crystal, space group, functional, refractive index at 589 nm (at 9° from a), refractive index at 589 nm (along b), refractive index at 589 nm (nearly perpendicular to the ab plane)
BiNa3O4, "P2/c, No. 13", r2SCAN shifted to the HSE06 gap, 1.94, 2.02, 2.04